DFT results

At the DFT (r2SCAN) level, Sc₆Co₂NiPt₃ [I4mm, tetragonal] (remark: doubtful) shows a bulk modulus K of 127 GPa.
According to Stillinger-Weber (force field), Zn8SeTe7 [P3m1] has a bulk modulus K of 56 GPa.
At the SOGGA level, Ba3CdO4 [Cmmm] shows a bulk modulus K of 67 GPa.
According to MACE-MPA-0 (machine-learned potential), Na2HOCl [P21/m] has a bulk modulus K of 24 GPa.
According to PET-OMat-S (machine-learned potential), SrCoSi6 [P4/mmm] has a bulk modulus K of 89 GPa.
At the DFT (r2SCAN) level, Ti₂Ir₃Al [P4/mmm, tetragonal] shows a bulk modulus K of 247 GPa.
At the SevenNet-l3i5 (machine-learned potential) level, Zr₆NiIn₂ [P-62m, hexagonal] shows a bulk modulus K of 94 GPa.
At the SOGGA level, MgHfGa₂ [P4/mmm, tetragonal] shows a bulk modulus K of 98 GPa.